{"formula": "the reaction CH2C(O)CHCC* → CHC(O)CHCC* + H* on Al/Ru-terminated RuAl(110)", "xc": "rev-vdW-DF2", "remark": "not checked against measurements", "energy change of the surface reaction, each species adsorbed on its own [eV]": 0.09}
{"formula": "CH₃CHCCHCCHCH* → CH₃CCCHCCHCH* + H* on Co/Si-terminated CoSi₂(110)", "xc": "r2SCAN+rVV10//rev-vdW-DF2", "remark": "not checked against measurements", "energy change of the surface reaction, each species adsorbed on its own [eV]": 0.75}
{"formula": "5-fold site on the GaF₃(01-12) surface", "case": "ligand transfer F* + AlCl3 → Cl* + AlFCl2, which hands Cl to a top Ga atom (originally bonded to 5 F), cell area 2.01 nm²", "xc": "rev-vdW-DF2//r2SCAN+rVV10", "remark": "not checked against measurements; the ligand ends on another atom", "energy change of reaction, separated reactants to products after desorption [eV]": -0.48}
{"formula": "decomposition of adsorbed SiCl₃N(CH₃)₂ to adsorbed SiCl₂N(CH₃)₂ and adsorbed Cl on silicon-terminated HfSi(210) (indexed with b < c < a)", "xc": "RPBE//rev-vdW-DF2", "remark": "not checked against measurements", "energy change of the surface reaction, each species adsorbed on its own [eV]": -1.77}
{"formula": "SiH₃CH₃* → SiH₂CH₃* + H* on the Ni-terminated δ-Ni₂Si(100) surface (b < a < c setting) with 5.7 Cl/nm² preadsorbed", "case": "A = 1.05 nm²", "xc": "r2SCAN+rVV10//rev-vdW-DF2", "remark": "not checked against measurements; the layer rearranges into a higher form than its reference, and a lower one may exist", "energy change of the surface reaction, each species adsorbed on its own [eV]": -0.21}
{"formula": "CH₃N* → CH₃* + N* on the Al-terminated D0₂₃ ZrAl₃(110) surface", "xc": "optB88-vdW//rev-vdW-DF2", "remark": "not checked against measurements", "energy change of the surface reaction, each species adsorbed on its own [eV]": -0.26}
{"formula": "CH₂CH* → C₂H₂* + H* on θ-CuAl₂(101) (Al/Cu-terminated)", "xc": "RPBE//rev-vdW-DF2", "remark": "not checked against measurements", "energy change of the surface reaction, each species adsorbed on its own [eV]": 0.27}
{"formula": "loss of one O atom from adsorbed CH₃CO to the Ir(100) surface, leaving CH₃C* and O*", "xc": "RPBE//rev-vdW-DF2", "remark": "not checked against measurements", "energy change of the surface reaction, each species adsorbed on its own [eV]": -0.12}
{"formula": "the reaction CNH* → CN* + H* on Al-terminated NiAl(100)", "xc": "RPBE//rev-vdW-DF2", "remark": "not checked against measurements", "energy change of the surface reaction, each species adsorbed on its own [eV]": 0.13}
{"formula": "reaction Hf(CH3O)(MeCp)2(NH)* + H* → Hf(MeCp)2(NH)* + CH3OH* on Hf/N-terminated HfN(100)", "xc": "optB88-vdW//rev-vdW-DF2", "remark": "this method puts whole depositions too far uphill; an adsorbate's ring lies on the surface, and has nearly left its metal", "energy change of the surface reaction, each species adsorbed on its own [eV]": 1.30}
{"formula": "amorphous silicon oxycarbide with 9% C and no H (modelled as Si42C10O64)", "case": "reaction Si-O + CH3OH → Si-OCH3 + H-O of one molecule with one Si-O bond, at one 1.67 Å bond picked as typical, with the attacked Si bonded to 3 O and 1 C, and the leaving O to 2 Si at an angle of 131° to the bond", "xc": "PBE0-D3(BJ) on r2SCAN+rVV10 geometries", "remark": "the same calculation in r2SCAN+rVV10 missed its lab check on reaction energies; the glass is a bond-switching model", "energy change on reaction, starting from the free gas and the gas-free glass (negative when favoured) [eV]": 0.27}
{"formula": "surface reaction CH₃OH_ads → CH₂OH_ads + H_ads on Mo(110) with 12.5 × 10¹⁴ cm⁻² of preadsorbed CO", "case": "A = 1.12 nm²", "xc": "r2SCAN+rVV10//rev-vdW-DF2", "remark": "not checked against measurements", "energy change of the surface reaction, each species adsorbed on its own [eV]": 0.05}
{"formula": "SiHCl₃* → SiHCl₂* + Cl* step on Ni/Si-terminated NiSi(111) carrying 1.3 preadsorbed N,N'-diisopropylacetamidinate (iPr-amd) ligands per nm²", "case": "1.54 nm² cell, iPr-amd: N,N'-diisopropylacetamidinate", "xc": "optB88-vdW//rev-vdW-DF2", "remark": "not checked against measurements", "energy change of the surface reaction, each species adsorbed on its own [eV]": -1.28}
{"formula": "the reaction CH3CH2OH* → CH2CH2OH* + H* on Pt(111)", "xc": "r2SCAN+rVV10//rev-vdW-DF2", "remark": "not checked against measurements", "energy change of the surface reaction, each species adsorbed on its own [eV]": -0.30}
{"formula": "non-crystalline SrTiO₃", "case": "reaction Sr-O + HCl → Sr-Cl + H-O of one molecule with one Sr-O bond, single typical site, bond length 2.48 Å, first shell of target Sr: 6 O, of leaving O: 1 Ti and 3 Sr, angles to the bond at O: 99°, 110°, 149°", "xc": "r2SCAN on r2SCAN+rVV10 geometries", "remark": "the same calculation in r2SCAN+rVV10 missed its lab check on reaction energies; a learned potential made the glass; other bonds change too; the search is unsure in glasses with a metal; the molecule falls apart with no barrier; the attacked bond doesn't fully break", "energy change on reaction, starting from the free gas and the gas-free glass (negative when favoured) [eV]": -0.01}
{"formula": "SiH₂Cl₂(ads) → SiHCl₂(ads) + H(ads) on Si-terminated IrSi(011), axes b < a < c, at an Ir precoverage of 19.1 nm⁻²", "case": "A = 1.57 nm²", "xc": "rev-vdW-DF2", "remark": "not checked against measurements; the surface itself rearranges; it may split as it lands; an adsorbed state may be short-lived", "energy change of the surface reaction, each species adsorbed on its own [eV]": -1.98}
{"formula": "hydroxylated (101) surface of α-cristobalite SiO₂, 4.9 OH nm⁻², all single silanols", "case": "reaction O-Sb(OEt)2* + O → O-Sb(OEt)(OCHMe)* + OH (hydrogen abstraction by a radical; following O-H* + Sb(OEt)3 → O-Sb(OEt)2* + EtOH; the grafted Sb is bonded to one O of the surface), surface supercell of 1.63 nm²", "xc": "rev-vdW-DF2//r2SCAN+rVV10", "remark": "not checked against measurements", "energy change on going from the separated reactants to the separated products [eV]": -0.56}
{"formula": "splitting of chemisorbed CH₃CH(CH₃)NH into adsorbed CH₃CH(CH₃)N and a hydrogen adatom on Al-terminated Ni₂Al₃(10-11)", "xc": "r2SCAN+rVV10//rev-vdW-DF2", "remark": "not checked against measurements", "energy change of the surface reaction, each species adsorbed on its own [eV]": -0.05}
{"formula": "reaction Mo(cyclo[CCHCHCHCH])* → Mo* + cyclo[CCHCHCHCH]* on Si-terminated hexagonal MoSi2(10-11)", "xc": "RPBE//rev-vdW-DF2", "remark": "this method puts whole depositions too far uphill", "energy change of the surface reaction, each species adsorbed on its own [eV]": 1.76}
{"formula": "otherwise H-passivated Si(001)-2×1 surface", "case": "reaction SbCl3(g) → SbCl2* + Cl* (dissociative adsorption) at neighbouring atoms of two dimers in one row (bare Si and bare Si), surface supercell of 2.36 nm²", "xc": "RPBE//r2SCAN+rVV10", "remark": "not checked against measurements", "E_rxn (product vs. separated reactants) [eV]": -1.82}
{"formula": "amorphous Si4O5N2", "case": "reaction Si-N + HBr → Si-Br + H-N of one molecule with one Si-N bond, lowest found in a search over such bonds", "xc": "r2SCAN on r2SCAN+rVV10 geometries", "remark": "the same calculation in r2SCAN+rVV10 missed its lab check on reaction energies; a learned potential made the glass", "energy change on reaction, starting from the free gas and the gas-free glass (negative when favoured) [eV]": -1.24}
{"formula": "amorphous Al3O3N", "case": "reaction Al-N + NH3 → Al-NH2 + H-N of one molecule with one Al-N bond, mean over 3 typical bonds", "xc": "r2SCAN on r2SCAN+rVV10 geometries", "remark": "the same calculation in r2SCAN+rVV10 missed its lab check on reaction energies; a learned potential made the glass; the search is unsure in glasses with a metal; at some sites the attacked bond doesn't fully break; at some sites it includes a lasting rearrangement of the glass", "energy change on reaction, starting from the free gas and the gas-free glass (negative when favoured) [eV]": 2.09}
{"formula": "fluorinated m-ZrO₂(-111) with 18.0 F/nm²", "case": "ligand transfer F* + AlH(CH3)2 → H* + AlF(CH3)2, which hands H to a top Zr atom (originally bonded to 5 F and 3 O), cell area 1.33 nm²", "xc": "ωB97M-V//r2SCAN+rVV10", "remark": "not checked against measurements; the product has a lower form; the starting site has a lower form; the surface is metastable, as it has a lower form", "energy change of reaction, separated reactants to products after desorption [eV]": 0.80, "energy to desorb the gaseous product [eV]": 1.93}
{"formula": "HCOOH* + Br* -> HCOO* + HBr* on W (110)", "xc": "optB88-vdW//rev-vdW-DF2", "remark": "not checked against measurements", "energy change of the surface reaction, each species adsorbed on its own [eV]": 1.38}
{"formula": "CCHCHCHCCHCHC* dissociation into CHCHCHC* and CCHCHC* on O-precovered Rh(111) (6.0 O/nm²)", "case": "A = 1.01 nm²", "xc": "rev-vdW-DF2", "remark": "not checked against measurements; the layer rearranges into a higher form than its reference, and a lower one may exist", "energy change of the surface reaction, each species adsorbed on its own [eV]": 0.41}
{"formula": "reaction CH₃* → CH₂* + H* on Al/Sc-terminated Al₃Sc(111) with 8.6 CH₃ per nm² preadsorbed", "case": "A = 1.16 nm²", "xc": "optB88-vdW//rev-vdW-DF2", "remark": "not checked against measurements", "energy change of the surface reaction, each species adsorbed on its own [eV]": -0.21}
{"formula": "non-crystalline HfSiO₄", "case": "reaction Si-O + NH3 → Si-NH2 + H-O of one molecule with one Si-O bond, one scissile bond of 1.6 Å selected for a low-lying transition state, with 4 O around the target Si and 2 Si around the leaving O, whose other bond is at 130° to it", "xc": "r2SCAN+rVV10", "remark": "this method missed its lab check on reaction energies; a learned potential made the glass; the search is unsure in glasses with a metal; the attacked bond doesn't fully break", "energy change on reaction, starting from the free gas and the gas-free glass (negative when favoured) [eV]": -0.47}
{"formula": "loss of one H atom from adsorbed CH₃NCH₂ to the Ni(111) surface, leaving CH₃NCH* and H*", "xc": "optB88-vdW//rev-vdW-DF2", "remark": "not checked against measurements", "energy change of the surface reaction, each species adsorbed on its own [eV]": -0.38}
{"formula": "reaction Ru(CH3C(CH2)CHC(CH2)CH2)(dmpd)* → Ru(dmpd)* + CH3C(CH2)CHC(CH2)CH2* on Ru(10-15)", "case": "dmpd: 2,4-dimethylpentadienyl", "xc": "r2SCAN+rVV10//rev-vdW-DF2", "remark": "this method puts whole depositions too far uphill", "energy change of the surface reaction, each species adsorbed on its own [eV]": -0.96}
{"formula": "Cu(111) surface, no adsorbates or surface termination groups", "case": "reaction Et* + H* → C2H6 (ligand's removal by adsorbed hydrogen; following C2H6 → Et* + H*), surface supercell of 0.88 nm²", "xc": "rev-vdW-DF2//r2SCAN+rVV10", "remark": "not checked against measurements", "energy of reaction to the separated products [eV]": -0.75, "reaction energy to the adsorbed products, before desorption [eV]": -0.94, "desorption energy of the volatile product [eV]": 0.19}
{"formula": "SiH₂Cl₂(ads) → SiHCl₂(ads) + H(ads) on tetragonal WSi₂(112) (Si termination, Si precoverage 14.5 nm⁻²)", "case": "A = 1.24 nm²", "xc": "RPBE//rev-vdW-DF2", "remark": "not checked against measurements; the surface itself rearranges; the layer rearranges into a lower form than its reference; an adsorbed state may be short-lived; the search may have missed a lower arrangement of the layer", "energy change of the surface reaction, each species adsorbed on its own [eV]": -1.03}
{"formula": "x = 1.5 composition of a-SiOₓ modeled by Si₄₄O₆₆", "case": "reaction Si-O + H2 → Si-H + H-O of one molecule with one Si-O bond, mean of representative bonds, n = 3", "xc": "PBE0-D3(BJ) on r2SCAN+rVV10 geometries", "remark": "the same calculation in r2SCAN+rVV10 missed its lab check on reaction energies; the glass is a bond-switching model; at some sites the attacked bond doesn't fully break", "energy change on reaction, starting from the free gas and the gas-free glass (negative when favoured) [eV]": 1.58}